Co8In (space group I4/mmm) by PBEsol -> density of states within about 0.2 eV of the Fermi level 0.998 states/eV per atom, spin polarisation near the Fermi level -59.12 %, shear modulus (Hill average) 89.67 GPa, Young's modulus (Hill average) 234.4 GPa, elastic constant C11 316.8 GPa, elastic constant C12 128.3 GPa
ThPt4Ge12 (space group Im-3), Au substituting for Pt, 1 in 8 by OFR2 (remark: doubtful: it includes the strain energy of another functional's geometry) -> substitution energy 1.03 eV
Ba2Pd4Zn3Ga (space group #115), neutral zinc antisite on the palladium site (ZnPd) (site 3 of 3), 30-atom cell, from the pure elements by r2SCAN -> formation energy 1.06 eV
ScHfZr2(001) surface (space group #62), 19.2 Å film by PBEsol -> work function 3.22 eV
V3W2Mo3(100) surface (space group #71), 7.7 Å film by HISS -> density of states within about 0.2 eV of the Fermi level 0.595 states/eV per atom
Y2C3N6 (space group #12), germanium substitutional on carbon (GeC) (site 1 of 2), 1 in 9 by HSE06 -> substitution energy 3.20 eV
Sc2PBi (space group #166), lanthanum substitutional on scandium (LaSc), 1 in 14 by r2SCAN -> lattice constant a 3.963 Å, lattice constant c 20.50 Å, mean distance from the doped site to its 3 nearest neighbours 2.918 Å, change in volume per atom 2.919 %
Ca4Mg3CoS8 (space group #42) by HSE06 -> largest spin moment on one atom 2.527 μB
TlIn4I5 (space group #71), neutral indium self-interstitial (In_i), 30-atom cell by r2SCAN (remark: doubtful: the cell, or its vacuum, may be too small for this result) -> largest shift of a host atom 1.567 Å
FeCoPtNi(11-20) surface (space group #160), 3.9 Å film by PBEsol -> surface energy 2.41 J/m2
LaAg2Sn (space group #194) by PBEsol -> volume 23.2 Å³/atom
Pd5Au2Ag (space group #55), neutral silver antisite on the gold site (AgAu), 32-atom cell by LDA -> density of states within about 0.4 eV of the Fermi level 1.126 states/eV per atom
NbTi3O8 (space group Pmm2), neutral Ti interstitial, 24-atom cell, from the pure elements by LDA (remark: doubtful: it includes the strain energy of another functional's geometry) -> formation energy 0.97 eV
Ca6Sn2NF (space group #225) by PBEsol -> formation energy -1.33 eV/atom
Ti4RhPd (space group #123), neutral rhodium vacancy (VRh), 54-atom cell by rev-vdW-DF2 -> density of states within about 0.4 eV of the Fermi level 0.773 states/eV per atom
Ni4AuS8 (space group #216) by HISS -> density of states within about 0.4 eV of the Fermi level 0.368 states/eV per atom
BiGaO3 (space group P21/c) by PBEsol -> bulk modulus 58 GPa
LaZnRhGe2(100) surface (space group #119), 6.2 Å film by BEEF-vdW -> work function 3.96 eV
La2OS2(010) surface (space group #36), 15.3 Å film by MVS -> ionization potential 5.05 eV
SrLa4 (space group I4/mmm), Y substituting for Sr, 1 in 5 by HSEsol -> density of states within about 0.4 eV of the Fermi level 1.210 states/eV per atom
AuCuIn (space group #139) by r2SCAN -> volume 17.8 Å³/atom
Sr2ScO3Cl (space group #129) by MACE-MPA-0 (machine-learned potential) -> shear modulus (Hill average) 40.79 GPa, Young's modulus (Hill average) 102.9 GPa, elastic constant C11 139.8 GPa, elastic constant C12 61.40 GPa, elastic constant C13 39.49 GPa, elastic constant C33 102.5 GPa
Eu3Cu2Zn2P4 (space group #164), neutral phosphorus antisite on the copper site (PCu), 33-atom cell by PBEsol -> density of states within about 0.4 eV of the Fermi level 1.590 states/eV per atom, spin polarisation near the Fermi level 89.99 %, net spin moment of the cell 62.38 μB, largest spin moment on one atom 6.721 μB
Mg4Ag5Bi (space group P4/mmm), (110) surface, 4.8 Å film by HISS -> calculated band gap 0.00 eV